First-principles data

Calculations on wurtzite GaN (P63mc) (+1% uniaxial strain along [1-100]) with PET-OMat-S (machine-learned potential) yield a lowest optical phonon at the zone centre (negative if imaginary) of 146.6 cm⁻¹. Calculations on HfZrTi2O8 (hafnium zirconium titanium oxide) (C222, No. 21) (-3% uniaxial deformation along [010]) with r2SCAN meta-GGA (remark: doubtful) yield a hole mass (harmonic mean over directions) of 2.219 m_e. Calculations on rock-salt YN (Fm-3m) with PW91 yield a shear modulus (Hill average) of 121.7 GPa, a Young's modulus (Hill average) of 291.7 GPa, an elastic constant C11 of 317.6 GPa, an elastic constant C12 of 82.99 GPa and an elastic constant C44 of 124.7 GPa. Calculations on Sc2GeSiO7 (Cm, No. 8) with SevenNet-0+D3(BJ) (machine-learned potential) yield a lowest optical phonon at the zone centre (negative if imaginary) of 88.48 cm⁻¹.